First-principles data

When the reaction Si-O + H2S → Si-SH + H-O of one molecule with one Si-O bond in amorphous HfSiO4 (at one 1.65 Å bond picked as typical, with the attacked Si bonded to 4 O, and the leaving O to 1 Si and 2 Hf at angles of 95° and 127° to the bond) is calculated with PBE0-D3(BJ) on r2SCAN+rVV10 geometries (remark: a learned potential made the glass), the computed gap of the cell at Γ (before the molecule comes) is 6.71 eV.